Calculated properties

| Formula | Space group | Case | Functional | Remark | Result |
|---|---|---|---|---|---|
| TiAs | P63/mmc | (11-20) surface, 5.4 Å film | DFT-PBEsol | - | mean density of states in a window of roughly ±0.4 eV centred on EF 0.731 states/eV per atom |
| Pb4SnTe5(11-20) slab | R-3m, rhombohedral | 9.1 Å thin film | DFT-HSE06 | - | ionization energy 4.96 eV |
| InN | F-43m | - | AM05 | - | shear modulus (VRH average) 53.79 GPa; E_Hill 142.2 GPa; C11 171.1 GPa; C12 113.3 GPa; C44 81.48 GPa; Poisson's ratio νH in the Hill approximation 0.321 |
| Ba2Sb(100) slab | I4/mmm, tetragonal | 5.3 Å thin film | DFT (LDA) | doubtful: it includes the strain energy of another functional's geometry | E_surf 0.59 J/m^2 |